Task: estimate the LAK result for triclinic LiMg8Zn8Si16P31 (P1).
Answer: net spin moment 0.00 Bohr magnetons per atom

Task: estimate the RPBE result for the (0001) facet of hexagonal TaNb2SnC2 (P6_3/mmc) (slab: large).
Answer: *CO adsorption energy ΔE from RPBE -2.11 eV

Q: What does r2SCAN+U give for Ge2VO6 (P42/mnm)?
A: The OER overpotential is 0.84 V, the Gibbs free energy change for converting adsorbed OH to adsorbed O is 1.20 eV, the free energy of adsorption ΔG_ads of OH is 0.25 eV and the unsigned offset of the step free energy ΔG(OH → O) from 1.6 eV is 0.40 eV.

Task: estimate the HSE06 hybrid DFT result for hexagonal Ga2AlS4 (P6_3/mmc).
Answer: calculated Eg (direct) 2.61 eV and bandgap calculated with spin–orbit coupling (SOC) 2.22 eV

Q: What does r2SCAN meta-GGA give for orthorhombic ZrTa2C2 (Immm)?
A: The net spin moment is 0.00 Bohr magnetons per atom.

Task: estimate the r2SCAN meta-GGA result for tetragonal RbSc3Ru2Sn (I4/mmm).
Answer: net spin moment 0.00 Bohr magnetons per atom

Q: What does PET-MAD give for the (120) facet of orthorhombic TaMoFeCoSi2 (Pmn2_1)?
A: The machine learning force field (MLFF) energy of nondissociative N2 adsorption at MLFF-relaxed geometries is -0.89 eV.

Task: estimate the r2SCANh result for orthorhombic KMnS2 (Pnma).
Answer: calculated Eg (direct) 1.93 eV, density 2.83 g/cm^3 and formation energy ΔEcp relative to the most competing phases 19 meV/atom

Q: What does r2SCAN meta-GGA give for FePd5Pt4Cu2 (P4/mmm)?
A: The highest magnetic moment on any atom is 3.55 Bohr magnetons, the magnetic polarization J is 0.00 T, the unsigned degree of spin polarisation at EF is 0.00 % and the FM stabilisation energy against the most favourable competing order is -15 meV per magnetic atom.

Task: estimate the DD-r2SCANH with spin-orbit coupling result for rhombohedral Sn3Ge3N8 (R-3m).
Answer: calculated E_gap 1.94 eV

Task: estimate the r2SCAN meta-GGA result for Ni3ZnGaAl (P4mm).
Answer: density 7.97 g/cm^3, formation energy ΔEcp relative to the most competing phases 13 meV/atom, cohesive energy Ec 4.08 eV per atom and density of states at the Fermi energy 0.46 per eV per atom

Q: What does r2SCAN meta-GGA give for orthorhombic Nb3WIr2Pt6 (Pmm2)?
A: The calculated E_gap is 0.00 eV.

Task: estimate the the study of a defect (r2SCAN+rVV10, against HSE06's band edges) result for the H interstitial (H(i)) in tetragonal Al4BiSb3 (I-42m).
Answer: ΔHf of the defect at EF = E_VBM + Eg/2 in its most favorable growth limit 1.39 eV

Q: What does r2SCAN meta-GGA give for orthorhombic MgSnF4 (Pnna)?
A: The density is 4.54 g/cm^3, the formation energy ΔEcp relative to the most competing phases is 35 meV/atom and the cohesive energy Ec is 4.50 eV per atom.

Task: estimate the RPBE result for the (10-1) facet of monoclinic Zr2Se3 (C2/m).
Answer: ΔE_H (RPBE) 0.40 eV, *OH adsorption energy ΔE from RPBE -0.90 eV and DFT-RPBE adsorption energy of atomic hydrogen minus that of OH 1.30 eV

Q: What does r2SCAN+U give for triclinic Ca2Cu6Pt7AuO24 (P-1)?
A: The average sound velocity vm is 3.23 km/s, the maximum sound velocity over all directions is 6.39 km/s, the speed of the slowest acoustic mode in its slowest direction is 2.52 km/s, the longitudinal acoustic impedance of the polycrystalline aggregate is 54.7 MRayl and the Cahill–Watson–Pohl κL,min at T = 300 K is 1.14 W/m·K.

Q: What does r2SCAN meta-GGA give for SrGaThTaN3 (Cmcm)?
A: The volume per atom is 17.0 Å³/atom.

Task: estimate the band alignment (HSE06, as a correction to r2SCAN+rVV10) result for the (010) facet of monoclinic W2Si2SeS7 (Pc) (against: water).
Answer: band-edge margin for hydrogen production at pH 7 with the HSE06 hybrid functional 0.60 eV, HSE06 driving force for water oxidation at pH 7 0.60 eV and HSE06 limiting driving force for water splitting at pH 7 on the most stable surface 0.60 eV

Q: What does r2SCAN meta-GGA give for rhombohedral Ba9Pd6N2 (R-3)?
A: The calculated E_gap is 0.54 eV.

Task: estimate the RPBE result for triclinic CaPtSiO5 (P-1) (compare: mixture).
Answer: volume calculated with the RPBE functional 12.45 Å³/atom and RPBE formation energy -1.842 eV per atom

Q: What does r2SCAN meta-GGA give for half-Heusler ScPdSb (F-43m)?
A: The density is 7.11 g/cm^3, the formation energy ΔEcp relative to the most competing phases is -202 meV/atom and the cohesive energy Ec is 4.70 eV per atom.

Q: What does r2SCAN+D4 give for triclinic Ta2Sb3S4 (P-1)?
A: The net spin moment is 0.00 Bohr magnetons per atom.

Task: estimate the r2SCAN meta-GGA result for the (010) facet of monoclinic Co5Ni2Pt5 (P2_1/m).
Answer: specific surface energy 1.63 J/m2

Q: What does HSE06 hybrid DFT give for monoclinic Sr7BeMn16F48 (Cm)?
A: The formation energy is -3.23 eV per atom.

Q: What does r2SCAN meta-GGA give for tetragonal Ba2Sc8Pd6CuSb8S2 (P-4m2)?
A: The formation energy is -1.23 eV per atom.

Q: What does r2SCAN meta-GGA give for Ti5ON3 (R3m)?
A: The net spin moment is 0.00 Bohr magnetons per atom.

Task: estimate the r2SCAN meta-GGA result for the (111) surface of La2Sn2O7 (Fd-3m).
Answer: specific surface energy 1.35 J/m2

Task: estimate the r2SCAN meta-GGA result for rhombohedral PbScO2 (R-3m).
Answer: K0 123 GPa

Q: What does r2SCAN+rVV10 give for monoclinic Na2LuScO4 (C2/m)?
A: The density is 5.60 g/cm^3 and the cohesive energy Ec is 5.92 eV per atom.

Task: estimate the r2SCAN meta-GGA result for rhombohedral Ti4Fe3Co (R-3m).
Answer: volume per atom 13.0 Å³/atom

Task: estimate the r2SCAN meta-GGA result for monoclinic Zr2Si2SbTe (P2_1/m).
Answer: K0 102 GPa

Task: estimate the HSE06+D3 result for Cd4Te2SeS (I-4).
Answer: calculated Eg (direct) 1.64 eV, bandgap calculated with spin–orbit coupling (SOC) 1.46 eV, density 5.73 g/cm^3 and formation energy ΔEcp relative to the most competing phases 13 meV/atom